Computed values

Ca₃La₂YAg₃F₁₈ in P3; PBE0; formation energy per atom -3.5 eV/atom
Pd₄Ge in P-1; r²SCAN; atomic volume 15 Å3/atom
columbite-type SnO₂; an optimally tuned hybrid (PBE-based); optimally tuned α_SR 25.0 %; quadratic spread of the Wannier function used to tune the functional 0.89 Å²
PdRh₂Se₄ in Fd-3m, neutral vacant Se site, Se-rich; r²SCAN; defect formation energy 2.5 eV
TiNiGe in Pnma; r²SCAN; bulk modulus B 172 GPa
TaNb₂W₂(110) surface in I4/mmm; r²SCAN (remark: on (110), next to Nb, Ta and W); DFT-r2SCAN energy of side-by-side H₂ dissociation products -2.12 eV
MgCdSn₂As₄ in I-4; r²SCAN; formation energy per atom -0.3 eV/atom
scheelite HfGeO₄; r2SCAN, without spin-orbit coupling, averaged at 300 K, over all directions; ⟨m_h*⟩ 3.31 m_0
InAs2Se6 in C2/c; r²SCAN; bulk modulus B 11 GPa
Sr₈Pd₂₃MoO₃₂ in I-4m2; r²SCAN; magnetization M 0.0 μB per atom
LN-type ZnSnO₃; r2SCAN, quasi-harmonic to first order; average linear CTE at 300 K (r2SCAN) 7.3 ×10⁻⁶ K⁻¹; r²SCAN mean coefficient of linear thermal expansion (CLTE) between 300 and 1000 K 8.7 ×10⁻⁶ K⁻¹; mode-averaged Grüneisen parameter at 300 K calculated with the r²SCAN functional 1.44; (∂P/∂T)_V at 300 K (r2SCAN) 4.12 MPa/K; linear thermal expansion coefficient along the a axis at 300 K (r2SCAN) 6.6 ×10⁻⁶ K⁻¹; r2SCAN lattice thermal expansion coefficient (1/b)(db/dT) at 300 K 6.6 ×10⁻⁶ K⁻¹
Nb₃AsTe₃ in P6₃/m; GGA-PBEsol; bulk modulus B 76 GPa